[HSE06-D3//r2SCAN+rVV10] MeNH2 adsorbed on bare monoclinic ZrO2(-111), coverage 0.75 per nm², intact: adsorption energy (negative if bound) = -1.51 eV
[r2SCAN+rVV10] single Ru adatom on a free-standing pristine InSe monolayer, at the site with the largest binding energy: distance from the sheet's mid-plane = 0.00 Å, Bader charge of Ru = -0.53 e, Hirshfeld moment of Ru = 0.00 μB, net spin moment = 0 μB, shortest Ru-In distance = 2.71 Å, shortest Ru-Se distance = 2.78 Å
[r2SCAN+rVV10] Zn-doped, O-deficient tetragonal ZrO2 (P42/nmc) with Zn on 3.12% of cation sites and compensating vacancies on 1.56% of O sites, epitaxial constraint: polar phase (111), biaxial strain +2%, orientation of lowest energy for this phase, 1 SQS, Zr31ZnO63 (remark: the tetragonal cell is distorted, and is tetragonal only on average): mean Born effective charge of Zn = 2.32 e, mean Born effective charge of Zr = 5.36 e, mean Born effective charge of O = -2.67 e
[PBEsol] Al5W in P6322, randomly placed Al atoms on W sites, c = 6.2/100 per lattice site, or 38% relative to W sites only: density of states at the Fermi level = 0.36 states/(eV atom)
[TASK on r2SCAN geometries] SiGe (F-43m) with Pb on 6.25% of the Ge sites (1.5×10²¹ cm⁻³), ordered alloy, periodic array of neutral dopants, at the undoped r2SCAN lattice, no spin-orbit coupling (remark: not checked against measurements): shift of the valence band edge on doping (aligned at the host's cores) = 0.097 eV, spectral weight kept by the valence band edge = 95 %, share of the valence band edge on Pb = 6.6 %, shift of the conduction band edge on doping (aligned at the host's cores) = -0.012 eV, spectral weight kept by the conduction band edge = 95 %, share of the conduction band edge on Pb = 5.1 %
[r2SCAN+rVV10] amorphous SiO2 with 4.1 OH per nm², reaction [C4H9O3P]H* + MoCl5 → [C4H9O3P]MoCl4* + HCl at a full inhibitor layer of butylphosphonic acid (bound by BuPO3H2 + OH* → PC4H10O3* + H2O; 3.4 per nm²), less one molecule per cell,, 1.45 nm² cell (remark: not checked against measurements; a chelated product may be lower; one patch of a glass that a learned potential made; the slab has a lower form): reaction energy (from the separated reactants to the separated products) = 0.00 eV
[r2SCAN+rVV10] organosilicate glass (SiCOH) with CH3/Si = 1/3 (Si30C10O55H30 model), reaction Si-O + H2 → Si-H + H-O of one molecule with one Si-O bond, with the unreacted molecule near a typical 1.61 Å bond between the Si to be attacked (4 O neighbors) and the leaving O (2 Si neighbors, bond angle 142°) (remark: the glass is a bond-switching model): distance from the attacked Si to the leaving O = 1.61 Å, distance from the attacked Si to the molecule's attacking H = 6.74 Å, distance from the molecule's attacking H to the transferred H = 0.75 Å, distance from the leaving O to the transferred H = 6.53 Å
[r²SCAN] YAG (yttrium aluminium garnet), Ge-on-Y substitution: Bader charge of the Ge atom (defect charge +1) = 2.40 e, Bader charge of the Ge atom (defect charge -1) = 1.32 e
[LAK on r2SCAN geometries] non-crystalline In–Ga–Zn oxide with [In]:[Ga]:[Zn] = 2:1:1, Ga atom (bonded to 4 O at 1.84 to 1.89 Å), defect-free quenched configuration #6 (remark: such values missed their lab check; a learned potential made the glass): quadrupole coupling C_Q of ⁷¹Ga = -12.0 MHz
[r2SCAN+rVV10] a rearranged form of hydroxylated hexagonal La2O3(0001), with OH, after adsorbing 0.8 HCl per nm², 1.20 nm² cell: mean Bader charge before the modification (surface La bonded to 1 Cl of the added atoms) = 2.10 e, mean Bader charge after the modification (surface La bonded to 1 Cl of the added atoms) = 2.12 e, mean length of the intact back bonds to O before the modification (surface La bonded to 1 Cl of the added atoms) = 2.461 Å, mean length of the intact back bonds to O after the modification (surface La bonded to 1 Cl of the added atoms) = 2.501 Å
[RPBE] W at the (11-21)[1-100] symmetric tilt grain boundary in hcp Ru, one solute atom per 0.84 nm² (remark: only its sign in r2SCAN was checked against measurements): Rice-Wang change in the work of separation per solute atom (negative if embrittling) (solute at its most stable site on either fracture surface) = -0.13 eV
[r2SCAN+rVV10] HfO2 with the monoclinic P21/c structure and dual cation substitution by In (3.12%) and Ta (3.12%), zero stress, one Hf30InTaO64 special quasirandom structure (SQS): monoclinic angle = 99.2 degrees, volume per cation site = 34.22 Å³